RuAg in P4/mmm (on the lattice of RuIr) was studied in DFT-PBE, where its density of states within about 0.2 eV of the Fermi energy equals 1.440 states/eV per atom and its mean Fermi velocity ⟨v_F⟩ equals 3.409 10⁵ m/s.